Calculated properties

Formula & Symmetry & System & Functional & Remark & Result \\
\hline
Ba$_3$Pd$_4$Zn$_4$ & I$\bar{4}$2m, tetragonal & In substitutional on Zn, 1 out of 12 & r2SCAN & - & D(E) averaged from about 0.4 eV below to about 0.4 eV above E$_F$ 0.517 states/eV per atom \\
Mo2RuCu & P4mm & - & r2SCAN & - & D(E) averaged from about 0.4 eV below to about 0.4 eV above E$_F$ 0.901 states/eV per atom \\
Ni$_3$Sb & Pm$\bar{3}$n, cubic & neutral Sb vacancy, 32-site supercell & HSE06 & doubtful: the average over energy may be far from the value at the Fermi level itself, and can even change the other way & D(E) averaged from about 0.4 eV below to about 0.4 eV above E$_F$ 0.627 states/eV per atom \\
Ba$_2$MgSbO$_6$ & Fm$\bar{3}$m, cubic & Si substitutional on Sb, 1 out of 4 & SCAN+rVV10 & doubtful: the average over energy may be far from the value at the Fermi level itself, and can even change the other way & D(E) averaged from about 0.4 eV below to about 0.4 eV above E$_F$ 0.605 states/eV per atom \\
monoclinic NbTe$_2$ & C2/m, monoclinic & - & HSE06 & - & D(E) averaged from about 0.4 eV below to about 0.4 eV above E$_F$ 0.321 states/eV per atom \\
Ta$_2$W$_9$Mo & I4/mmm, tetragonal & neutral W vacancy (site 1 of 4), 24-site supercell & r2SCAN+SOC & - & D(E) averaged from about 0.4 eV below to about 0.4 eV above E$_F$ 0.486 states/eV per atom \\
YCu4Ga2 & I4/mmm & - & MS2 & - & D(E) averaged from about 0.4 eV below to about 0.4 eV above E$_F$ 0.323 states/eV per atom \\
Fe$_2$NiZnN & P4/mmm, tetragonal & neutral Ni vacancy, 30-site supercell & HSE06 & - & D(E) averaged from about 0.4 eV below to about 0.4 eV above E$_F$ 0.215 states/eV per atom; near-E$_F$ spin polarization -44.43 %; total spin moment per cell 31.38 μB; maximum local spin moment 2.745 μB \\
Hf$_6$FeSe$_2$ & P31m, trigonal & I substitutional on Se, 1 out of 6 & PBEsol & - & D(E) averaged from about 0.4 eV below to about 0.4 eV above E$_F$ 0.681 states/eV per atom \\
YCoAl$_5$ & P4/mmm, tetragonal & Zn substitutional on Al (12-fold site), 1 out of 20 & LDA & doubtful: the k-mesh, or the interpolation on it, may be too coarse & D(E) averaged from about 0.4 eV below to about 0.4 eV above E$_F$ 0.302 states/eV per atom \\
Ta$_5$Sb$_4$ & I4/m, tetragonal & neutral Ta vacancy (13-fold site), 27-site supercell & HSE06 & - & D(E) averaged from about 0.4 eV below to about 0.4 eV above E$_F$ 0.368 states/eV per atom \\
Zr$_2$Pd$_9$Ge & P4/mmm, tetragonal & - & HISS & - & D(E) averaged from about 0.4 eV below to about 0.4 eV above E$_F$ 0.164 states/eV per atom \\
W$_3$Ni$_2$N & P4$_1$32, cubic & neutral Ni vacancy, 24-site supercell & r2SCAN & - & D(E) averaged from about 0.4 eV below to about 0.4 eV above E$_F$ 0.564 states/eV per atom \\
ScPd$_{14}$Au & P4/mmm, tetragonal & - & r2SCAN & - & D(E) averaged from about 0.4 eV below to about 0.4 eV above E$_F$ 1.288 states/eV per atom \\
Y$_3$AuAl$_3$Si$_2$ & P31m, trigonal & - & HSE06 & - & D(E) averaged from about 0.4 eV below to about 0.4 eV above E$_F$ 0.355 states/eV per atom \\
FeIr2Zn & P4/mmm & - & PBEsol & - & D(E) averaged from about 0.4 eV below to about 0.4 eV above E$_F$ 0.912 states/eV per atom; maximum local spin moment 2.172 μB \\
Nb$_4$BSi & P4/mcc, tetragonal & W substitutional on Nb, 1 out of 16 & PBEsol & doubtful: the cells may differ in a second way, such as a distortion that only some of them made, so their differences needn't come from the stated change & D(E) averaged from about 0.4 eV below to about 0.4 eV above E$_F$ 0.496 states/eV per atom \\
CaPt$_3$P & Pm, monoclinic & neutral Pt vacancy (9-fold site), 30-site supercell & r2SCAN+SOC & - & D(E) averaged from about 0.4 eV below to about 0.4 eV above E$_F$ 0.426 states/eV per atom \\
RuNi7 & Fm-3m & Co substituting for Ru, 1 in 4 & PBEsol & - & D(E) averaged from about 0.4 eV below to about 0.4 eV above E$_F$ 1.593 states/eV per atom; near-E$_F$ spin polarization -41.40 %; total spin moment per cell 18.4 μB; maximum local spin moment 1.671 μB \\
NbCo4Au & F-43m & neutral Nb-on-Au antisite, 24-atom cell & HSE06 & doubtful: the run may have ended in a false, metastable or unconverged electronic or spin state & D(E) averaged from about 0.4 eV below to about 0.4 eV above E$_F$ 0.360 states/eV per atom; near-E$_F$ spin polarization -21.33 %; total spin moment per cell 30.14 μB; maximum local spin moment 2.128 μB \\
Pb2TiNbO6 & P4/mmm & Zr substituting for Ti, 1 in 4 & HSE12s & - & D(E) averaged from about 0.4 eV below to about 0.4 eV above E$_F$ 0.255 states/eV per atom \\
Mg$_5$Sc$_6$Al & Cmmm, orthorhombic & Ag substitutional on Mg (next to 6 Mg and 8 Sc), 1 out of 15 & r2SCAN+D3(BJ) & - & D(E) averaged from about 0.4 eV below to about 0.4 eV above E$_F$ 0.859 states/eV per atom \\
Sc$_4$Ru$_3$Pd & P4/mmm, tetragonal & neutral Ru vacancy (site 2 of 3), 32-site supercell & r2SCAN+rVV10 & - & D(E) averaged from about 0.4 eV below to about 0.4 eV above E$_F$ 0.456 states/eV per atom \\
Mg$_6$Sc$_6$Zr$_2$Ti & Fmmm, orthorhombic & - & PBEsol & - & D(E) averaged from about 0.4 eV below to about 0.4 eV above E$_F$ 0.914 states/eV per atom; formation energy referenced to the I4/mmm phases of Mg$_2$Sc$_2$Zr and Mg$_2$Sc$_2$Ti 2.769 meV atom⁻¹ \\
MgZrPdAg & F$\bar{4}$3m, cubic & neutral Mg vacancy, 32-site supercell & rev-vdW-DF2 & - & D(E) averaged from about 0.4 eV below to about 0.4 eV above E$_F$ 0.708 states/eV per atom \\
In5Sn2Bi4 & P2/m & - & HSE06 & - & D(E) averaged from about 0.4 eV below to about 0.4 eV above E$_F$ 0.435 states/eV per atom \\
Ga$_8$N$_3$P$_3$Sb$_2$ & P1, triclinic & Si substitutional on N (site 3 of 3), 1 out of 6 & PBEsol & - & D(E) averaged from about 0.4 eV below to about 0.4 eV above E$_F$ 0.137 states/eV per atom \\
ScTiNi & P-62m & Nb substituting for Sc, 1 in 9 & PBEsol & - & D(E) averaged from about 0.4 eV below to about 0.4 eV above E$_F$ 0.983 states/eV per atom \\
NbMo4Pt2Cu & P-4m2 & - & rev-vdW-DF2 & - & D(E) averaged from about 0.4 eV below to about 0.4 eV above E$_F$ 0.768 states/eV per atom \\
ZrNbCN & P3m1, trigonal & Hf substitutional on Zr (site 3 of 3), 8.33% Hf doping & rev-vdW-DF2 & - & D(E) averaged from about 0.4 eV below to about 0.4 eV above E$_F$ 0.285 states/eV per atom \\
Mg$_3$Zr & P4/mmm, tetragonal & neutral interstitial Kr atom, 48-site supercell & MN12-SX & - & D(E) averaged from about 0.4 eV below to about 0.4 eV above E$_F$ 0.485 states/eV per atom \\
Hf3Zr4TaN8 & P3m1 & O substituting for N (site 3 of 8), 4.17% O & PBEsol & - & D(E) averaged from about 0.4 eV below to about 0.4 eV above E$_F$ 0.280 states/eV per atom \\